First-principles data

AgCu2Cl3 (I-4m2), (100) surface, 3.8 Å film | DFT (PBEsol) | mean distance to the nearest neighbour 2.250 Å | distance between the film's outermost nuclei 4.270 Å | shortest distance between two atoms 2.188 Å
MoFeP (Pnma), (010) surface, 7.3 Å film | DFT (PBEsol) (remark: doubtful) | mean distance to the nearest neighbour 2.294 Å | distance between the film's outermost nuclei 5.672 Å | shortest distance between two atoms 2.198 Å
Pt₂Si₃ (P6₃/mmc), (112̄0) surface plane, 5.9-Å-thick slab | DFT (PBE) | mean distance to the nearest neighbour 2.400 Å | distance between the film's outermost nuclei 3.968 Å | shortest distance between two atoms 2.345 Å
TaTiC2 (P4/mmm), (110) surface, 8.8 Å film | DFT (PBEsol) | mean distance to the nearest neighbour 2.118 Å | distance between the film's outermost nuclei 6.662 Å | shortest distance between two atoms 2.044 Å
Mo₂TaW (Cmm2), (010) surface plane, 11.4-Å-thick slab | DFT (PBE) | mean distance to the nearest neighbour 2.718 Å | distance between the film's outermost nuclei 9.215 Å | shortest distance between two atoms 2.677 Å
AlCo₃Fe₂ (P4/mmm), (110) surface plane, 8.1-Å-thick slab | DFT (PBE) | mean distance to the nearest neighbour 2.406 Å | distance between the film's outermost nuclei 6.341 Å | shortest distance between two atoms 2.361 Å
MoTa, slab cut parallel to the (010) plane, ~9 Å slab cut parallel to {110} of the cubic parent structure, with Nb occupying the outermost Ta sites | DFT (PBE) | mean distance to the nearest neighbour 2.732 Å | height between the outermost atoms 7.007 Å | distance from a replaced site to the nearest atom of the rest of the film 2.770 Å
InSbTe₃ (R3m), atomically thin sheet, 3-layer slab | PBE+D3(BJ) | mean distance to the nearest neighbour 2.981 Å | height between the outermost atoms 26.73 Å | mean spacing of the layers 9.815 Å
TiO₂ (titanium(IV) oxide), slab cut parallel to the (001) plane, roughly 9 Å in thickness, outermost O sites occupied by S | DFT (PBEsol) | mean distance to the nearest neighbour 1.898 Å | height between the outermost atoms 9.248 Å | distance from a replaced site to the nearest atom of the rest of the film 2.283 Å
B1 germanium carbide, (001) surface plane, 6.5-Å-thick slab | DFT (PBEsol) | mean distance to the nearest neighbour 2.146 Å | distance between the film's outermost nuclei 4.297 Å | shortest distance between two atoms 2.144 Å
CrB-type scandium monosilicide (Cmcm), (001) surface plane, 7.3-Å-thick slab | DFT (PBEsol) | mean distance to the nearest neighbour 2.551 Å | distance between the film's outermost nuclei 5.669 Å | shortest distance between two atoms 2.354 Å
MgLiSn (F-43m), (110) surface, 9.0 Å film | DFT (PBEsol) | mean distance to the nearest neighbour 2.767 Å | distance between the film's outermost nuclei 7.388 Å | shortest distance between two atoms 2.644 Å